DFT results

Crystal & Symmetry & System & Method & Remark & Result & experimental value \\
\hline
W$_{2}$Ba$_{5}$Li$_{2}$TeO$_{15}$ & P6$_{3}$mc & - & r2SCAN+U & - & E$_{form}$ -2.68 eV per atom & - \\
CoAl2Si & Pnma & - & r2SCAN meta-GGA & - & E$_{form}$ -0.28 eV per atom & - \\
Sc$_{3}$Li$_{2}$AsS$_{4}$ & R$\bar{3}$m & - & the RPA on formation and cohesion (on r2SCAN's orbitals) & from grey As & energy of formation from the elements within the RPA -1.90 eV per atom & - \\
W$_{3}$Nb$_{3}$Ca$_{2}$O$_{18}$ & P$\bar{3}$m1 & - & r2SCAN meta-GGA & - & theoretical bandgap 0.00 eV & - \\
In$_{2}$B & P2$_{1}$/c & - & r2SCAN meta-GGA & - & V/N 20.9 A^3/atom & - \\
ZrMg$_{3}$O$_{5}$ & P2$_{1}$/c & - & r2SCAN meta-GGA & - & E$_{form}$ -3.19 eV per atom & - \\
ScTi2Mn & Immm & - & r2SCAN meta-GGA & - & magnetic moment 0.05 μB per atom & - \\
TaY$_{2}$Te$_{5}$ & P$\bar{1}$ & - & r2SCAN+rVV10 & - & E$_{form}$ -1.12 eV per atom & - \\
VSnO$_{2}$ & Pnnm & - & r2SCAN+U+rVV10 & - & V/N 13.5 A^3/atom & - \\
Ir$_{2}$TiO$_{6}$ & P$\bar{4}$2$_{1}$m & - & r2SCAN meta-GGA & the magnetic order is undecided & magnetic moment 0.08 μB per atom & - \\
TiRuTeO7 & P21/c & - & r2SCAN+rVV10 & - & maximum on-site magnetic moment 0.91 Bohr magnetons; saturation magnetic polarisation J$_{s}$ 0.00 T; energy gain of the FM state over the most stable alternative spin configuration -105 meV per magnetic atom & - \\
BaNdAgTe3 & Cmcm & (001) surface & r2SCAN+rVV10 & - & surface energy σ 0.59 J/m² & - \\
CoLi$_{2}$N & P$\bar{3}$m1 & - & r2SCAN meta-GGA & - & E$_{form}$ -0.38 eV per atom & - \\
Ta$_{4}$Hf$_{8}$C$_{7}$N$_{4}$ & P3m1 & (01$\bar{1}$1) surface & r2SCAN meta-GGA & - & surface energy σ 1.83 J/m² & - \\
Mn$_{6}$CdLi$_{7}$S$_{7}$Br$_{7}$ & P3 & - & r2SCAN+U+rVV10 & - & E$_{form}$ -1.33 eV per atom & - \\
Ga2TiO2 & C2221 & - & r2SCAN meta-GGA & the magnetic order is undecided & maximum on-site magnetic moment 0.50 Bohr magnetons; saturation magnetic polarisation J$_{s}$ 0.02 T; magnitude of the spin polarization at the Fermi level 18 %; energy gain of the FM state over the most stable alternative spin configuration 0.0 meV per magnetic atom & - \\
LaThMnCuP2O2 & P4/nmm & - & r2SCAN meta-GGA & - & maximum on-site magnetic moment 3.61 Bohr magnetons; saturation magnetic polarisation J$_{s}$ 0.00 T; magnitude of the spin polarization at the Fermi level 0.00 %; energy gain of the FM state over the most stable alternative spin configuration -472.4 meV per magnetic atom & - \\
PdF2-type cobalt(II) fluoride & - & - & r2SCAN+U & - & B$_{0}$ 128 GPa & CoF2 (P42/mnm): bulk modulus 102 GPa \\
Ta$_{3}$TiS$_{6}$ & P6$_{3}$22 & - & r2SCAN+rVV10 & - & E$_{form}$ -1.43 eV per atom & - \\
manganese iron carbide MnFe$_4$C$_3$ & Cmcm, #63 & - & r2SCAN meta-GGA & - & D$_{calc}$ 6.96 g/cm^3; energy relative to competing phases 273 meV atom⁻¹; cohesive energy (E$_{coh}$) 5.33 eV per atom; DOS at E$_{F}$ 0.58 per eV per atom & - \\
La3Si3Sb & Cmcm & - & r2SCAN meta-GGA & - & V/N 27.0 A^3/atom & - \\
CuPtMn & Pmm2 & - & r2SCAN meta-GGA & the magnetic order is undecided & maximum on-site magnetic moment 4.02 Bohr magnetons; saturation magnetic polarisation J$_{s}$ 0.00 T; magnitude of the spin polarization at the Fermi level 0.00 %; energy gain of the FM state over the most stable alternative spin configuration -180 meV per magnetic atom & - \\
AlSe & P63/mmc & - & r2SCAN+rVV10 & - & V/N 25.0 A^3/atom & - \\
YNiB & P213 & no spin & r2SCAN meta-GGA & - & theoretical bandgap 0.00 eV & - \\
OsFe$_{3}$Na$_{4}$O$_{12}$ & P$\bar{1}$ & - & r2SCAN+U & - & B$_{0}$ 119 GPa & - \\
RuCu$_{5}$O$_{4}$ & C2/m & - & r2SCAN meta-GGA & - & V/N 12.1 A^3/atom & - \\
ZnGeN$_{3}$H$_{7}$S$_{2}$ & R3 & (10$\bar{1}$1) surface & r2SCAN meta-GGA & may be polar & surface energy σ 0.16 J/m² & - \\
In$_{2}$SiTe$_{5}$ & P$\bar{1}$ & no spin & r2SCAN+rVV10 & - & D$_{calc}$ 4.69 g/cm^3; cohesive energy (E$_{coh}$) 3.08 eV per atom & - \\
Mn$_{4}$MoTi & F$\bar{4}$3m & double counting: fixed, bands: pbesol, kelvin: 600 & PBEsol+DMFT at 600 K with a fixed double counting & - & magnetic-ion share of the DMFT DOS at the gap edge where that share is smaller (0 if gapless or if a wide band sets the gap) 0.00 % & - \\
lithium pertechnetate (LiTcO$_{4}$) & F$\bar{4}$3m & - & HSE06 hybrid DFT & - & theoretical bandgap 5.07 eV & - \\
Hf$_{3}$CrN$_{5}$ & Cmc2$_{1}$ & - & r2SCAN meta-GGA & - & magnetic moment 0.00 μB per atom & - \\
VMgO$_{2}$ & P4/mmm & double counting: following, bands: pbesol, kelvin: 600 & PBEsol+DMFT at 600 K, paramagnetic & - & paramagnetic bandgap E$_{g}$ calculated with DMFT 2.6 eV; DMFT long-time local moment along one axis in the paramagnetic state, maximum over sites 2.89 Bohr magnetons; maximum instantaneous local moment along a single axis (DMFT) 2.97 Bohr magnetons & - \\